{"formula": "a-InGaZnO4 model prepared by cooling at 3 K/ps", "case": "H atom (of a hydroxyl; nearest O at 0.967 and 2.33 Å; its O has Ga at 1.91 Å (which has 5 O), In at 2.31 Å (3 O)) at interstitial H (charge -1; as a hydroxyl; nearest metals Ga at 2.4 Å, In at 2.6 Å, Ga at 2.7 Å, Ga at 2.9 Å and Zn at 3.1 Å)", "xc": "HSE06 on r2SCAN geometries", "remark": "such values missed their lab check, which had only other elements; a learned potential made the glass; metals trap two of the electrons, and in HSE06 such forms are almost never as stable as charge +1", "C_Q(²H) [MHz]": 0.300, "electric-field-gradient (EFG) asymmetry η": 0.07}
{"formula": "amorphous SiO2 surface bearing 4.1 OH groups per nm²", "case": "reaction Mo(cht)(CO)3 → Mo(cht)(CO)2* + CO (Mo(cht)(CO)3 = tricarbonyl(cycloheptatriene)molybdenum) at a full inhibitor layer of butylphosphonic acid (bound by BuPO3H2 + OH* → PC4H10O3* + H2O; 3.4 per nm²), less one molecule per cell,, surface cell area 1.45 nm²", "xc": "optB88-vdW//r2SCAN+rVV10", "remark": "not checked against measurements; a spectator ligand has slipped on or left its metal; from a constrained structure, not a true saddle; one patch of a glass that a learned potential made; the slab has a lower form", "apparent activation energy relative to the separated reactants [eV]": 1.14, "activation energy E_a referenced to the adsorbed state [eV]": 2.17, "ΔE_TS, inhibited minus uninhibited surface, each at its best site [eV]": 0.73}
{"formula": "aqueous cleavage of the Si-H bond of Si(OSiH3)3-H (a cluster model of silicon's native oxide) by two HF", "case": "3 more waters included explicitly, 1 mol dm⁻³ etchant with its components already associated, proceeds associatively", "xc": "ωB97M-V/C-PCM//B3LYP-D4", "remark": "this method missed its lab check; the change with temperature is unreliable", "log10 of the Eyring rate constant per bond (s⁻¹) at 80 °C and 1 M preassociated etchant": -4.4}
{"formula": "GaAl7N8", "sg": "Cm", "case": "Ti on Al's site, an ordered alloy, on the 4b site with 4 N neighbours at a mean 1.89 Å, in the growth that favours it most, with chemical potentials relative to the elements of -2.6 eV for Ti and -1.96 eV for Al", "xc": "r2SCAN with HSE06 band edges", "remark": "not checked against measurements", "defect formation energy of the +1 charge state for E_F at the valence band edge [eV]": -1.66, "defect formation energy of the 0 charge state for E_F at the valence band edge [eV]": 2.17, "defect formation energy of the -1 charge state for E_F at the valence band edge [eV]": 7.14, "defect formation energy of the -2 charge state for E_F at the valence band edge [eV]": 13.21, "formation energy for E_F in the middle of the band gap [eV]": 0.95}
{"formula": "product complex (PC) for the ligand exchange WOF4(g) + Si2H6(g) → WH(O)F3(g) + SiH3SiH2F(g)", "case": "spin-zero state", "xc": "PW6B95-D3(BJ)//ωB97X-D3(BJ)", "remark": "not checked against measurements", "enthalpy relative to the separated reactants at 298 K [kJ mol⁻¹]": -21.6}
{"formula": "otherwise H-covered Si(001)-2×1", "case": "reaction SiH2Br2(g) → SiH2Br* + Br* (dissociative adsorption) at the two atoms of one dimer (bare Si and bare Si), 2.36 nm² cell", "xc": "HSE06-D3(BJ)//r2SCAN+rVV10", "remark": "r2SCAN+rVV10 missed its lab check on barriers", "forward barrier from the adsorbed state [eV]": -0.01, "energy of the transition state with respect to the infinitely separated reactants [eV]": -0.68, "activation energy of the backward reaction [eV]": 2.13, "overall E_a (max. rise from any state to a later state) [eV]": 0.00}
{"formula": "CH3O adsorbate on Ir(111)", "xc": "rev-vdW-DF2", "Bader charge on the adsorbate (net) [e]": -0.39, "work function shift on adsorption at 1 adsorbate per 1.03 nm² [eV]": -0.73, "maximum harmonic vibrational wavenumber of the adsorbate [1/cm]": 3027}
{"formula": "gaseous HfCp(NH2)3⁺", "case": "doublet, cation of: triamido(cyclopentadienyl)hafnium", "xc": "ωB97X-D3(BJ)", "Hirshfeld spin population per amido ligand (lowest value)": 0.01, "maximum integrated Hirshfeld spin density on one amido group": 0.51}
{"formula": "gas-phase dissociative electron attachment e⁻ + 1,3-C4H6 → C2H3⁻ + C2H3", "case": "parent molecule: 1,3-butadiene", "xc": "B2GP-PLYP-D3(BJ)//ωB97X-D3(BJ)", "remark": "not checked against measurements", "0 K thermochemical threshold energy [eV]": 4.33}
{"formula": "amorphous InGaZnO_x (In/Ga/Zn molar ratio 2/1/2)", "case": "Zn atom (bonded to 4 O; to 5 O without the defect; 2.44 Å from the defect) at an O vacancy (charge +2; the missing O was bonded to 2 In, 1 Ga and 1 Zn; nearest metals Ga at 2.1 Å, Zn at 2.4 Å, In at 2.4 Å, In at 2.6 Å and Ga at 3.2 Å)", "xc": "LAK on r2SCAN geometries", "remark": "such values missed their lab check; a learned potential made the glass", "⁶⁷Zn quadrupolar coupling constant C_Q [MHz]": 18.3}
{"formula": "cubic silver", "sg": "#225", "case": "indium replacing silver at the intrinsic stacking fault on the (111) plane", "xc": "PBEsol on rescaled r2SCAN geometries (VASP)", "remark": "not checked against measurements", "E_seg at the site nearest the fault plane, negative for binding [eV]": -0.040}
{"formula": "amorphous In-Ga-Zn oxide (In:Ga:Zn = 5:1:3)", "case": "In atom (neighbours O at 2.03, 2.05, 2.14, 2.16 and 2.46 Å; nearest metal Zn at 2.90 Å; 4.42 Å from the defect) at an O vacancy (charge +1; the missing O was bonded to 2 In, 1 Ga and 1 Zn; nearest metals Ga at 1.8 Å, Zn at 2.0 Å, In at 2.5 Å, In at 3.0 Å and Ga at 3.5 Å)", "xc": "r2SCAN", "remark": "a learned potential made the glass; this form is never the stable one in HSE06", "site-projected s spin magnetisation (PAW sphere) [electrons]": -0.001, "atomic p spin population (PAW sphere) [electrons]": -0.001, "d-projected spin population within the atomic PAW sphere [electrons]": 0.000}
{"formula": "gaseous Pd(hfac)⁺", "case": "singlet, cation of: (hexafluoroacetylacetonato)palladium", "xc": "ωB97X-D3(BJ)", "zero-point vibrational energy (ZPVE) [eV]": 1.856}
{"formula": "rutile SnO2", "sg": "P42/mnm", "case": "Si on Sn's site, neutral, 1e20 defects/cm³, averaged over directions", "xc": "HSE06 (partly with r2SCAN force constants) + T-matrix and Boltzmann transport", "remark": "the same calculation in r2SCAN missed its lab check", "lattice thermal conductivity at room temperature with defect scattering from the mass difference only [W/(m K)]": 41.4, "κ_L (300 K, defect IFC perturbation only) [W/(m K)]": 40.7}
{"formula": "gas-phase reaction CoCp2 → CoCp + Cp", "xc": "a collision-limit estimate on CCSD(T)//PBE0-D3(BJ)", "remark": "not checked against measurements; a ground state's spin is unsure; a large T1 diagnostic; the program warned about an electronic state", "upper bound on log10(k∞/s⁻¹) at 200 °C": -27.2, "upper bound on log10(k∞/s⁻¹) at 300 °C": -18.9, "upper bound on log10(k∞/s⁻¹) at 400 °C": -13.1}
{"formula": "the gas-phase reaction Mo(NEtMe)5 → MoH(NEtMe)4 + MeN=CHMe", "xc": "ωB97M(2)//PBE0-D3(BJ)", "remark": "not checked against measurements", "one-step enthalpy of the transition state relative to the reactants at 298 K [kJ mol⁻¹]": 111.9}